| formula | symmetry | case | experiment | theory | work function [eV] |
|---|---|---|---|---|---|
| D023 MnPd₃(114) slab | I4/mmm, No. 139 | top layer MnPd₃, then MnPd₃ | - | r2SCAN | 4.76 |
| CaCu5-type SrPt₅(10-11) slab | - | top layer a half layer of Pt, then Pt and Pt | - | r2SCAN | 4.98 |
| pyrochlore bismuth iridate(110) slab | - | top layer a half layer of BiIr, then 2 O | - | r2SCAN | 4.86 |
| TiRuRhGa | F-43m | (100) surface, ending in RuRh over TiGa | - | r2SCAN | 4.00 |
| GeSb₄Te₄(10-10) slab | P-3m1, No. 164 | top layer a half layer of GeTe₂, then Sb₂Te | - | r2SCAN+rVV10 | 4.55 |
| Sc2PtCuGa4 | Amm2 | (102) surface, ending in half a plane of Sc over 2 Ga | - | r2SCAN | 4.20 |
| Yb₈Si₁₁(013) slab | Imm2, No. 44 | top layer Si, then Si and YbSi | - | r2SCAN | 4.42 |
| TaNbC(100) slab | C2/m, No. 12 | top layer TaNb, then 2 C | - | r2SCAN | 4.78 |
| Sr2Rh3Ir | R-3m | (10-11) surface, ending in half a plane of Rh over Sr | - | r2SCAN | 2.34 |
| Zr₃CoNiPdAl₃(10-10) slab | P-6, No. 174 | top layer Al, then NiAl | - | r2SCAN | 4.16 |
| Co₂₁Ge₂B₆(111) slab | Fm-3m, No. 225 | top layer Co, then 7 Co | - | r2SCAN | 4.99 |
| Fe₆Ga₅(11-1) slab | C2/m, No. 12 | top layer a half layer of Ga, then Ga, Fe, Ga, Fe, 2 Ga and Fe | - | r2SCAN | 4.36 |
| Sc2RhB6 | Pbam | (010) surface, ending in B over B and Sc | - | r2SCAN | 4.09 |
| Y5ScMg4 | P4/mmm | (100) surface, ending in Sc0.5Mg1.5 (out of ScMg4) over 5 Y | - | r2SCAN | 3.21 |
| Co₇Al₁₂(010) slab | P-1, No. 2 | top layer Al, then CoAl | - | r2SCAN | 4.51 |
| cubic Laves phase ScFe₂(111) slab | - | top layer Fe, then Sc | - | r2SCAN | 3.57 |
| Zr10Al6O | P-31m | (0001) surface, ending in half a plane of Zr2O over Zr3Al3 | - | r2SCAN | 3.52 |
| Ca₄PdGa₃(001) slab | Pmm2, No. 25 | top layer Ca, then Ga, Ga, Ca and Ca | - | r2SCAN | 2.78 |
| DyCu₂Ge₂(001) slab | I4/mmm, No. 139 | top layer Ge, then 2 Cu | - | r2SCAN | 4.74 |
| cobalt disilicide(001) slab | Cmce, No. 64 | top layer a half layer of Si, then Si | CoSi2 (Fm-3m): work function 4.4 eV (approximate mid-value of reported values) | r2SCAN | 4.72 |
| LuNi4Au | F-43m | (100) surface, ending in Au over 2 Ni | - | r2SCAN | 4.90 |
| Ti₃N(0001) slab | R-3c, No. 167 | top layer 3 Ti, then N | - | r2SCAN | 4.56 |
| C14 MgCo2 | P63/mmc | (10-11) surface, ending in Co over MgCo | - | r2SCAN | 3.74 |
| Au₄SnSb₃(111) slab | Pm-3m, No. 221 | top layer Sb (out of SnSb₃), then 3 Au (out of 4 Au) and SnSb₃ | - | r2SCAN | 4.70 |